Calculations on C on O's site in scheelite-type BaMoO4 (I41/a) (in the growth that favours it most) with r²SCAN with HSE06 band edges (remark: further charges may be stable) yield a formation energy with Fermi level at valence band top (charge +3) of -4.33 eV, a formation energy with Fermi level at valence band top (charge +2) of -1.86 eV, a formation energy with Fermi level at valence band top (charge +1) of 1.09 eV, a formation energy with Fermi level at valence band top (charge 0) of 4.54 eV, a formation energy with Fermi level at valence band top (charge -1) of 8.47 eV and a formation energy with Fermi level at valence band top (charge -2) of 12.81 eV.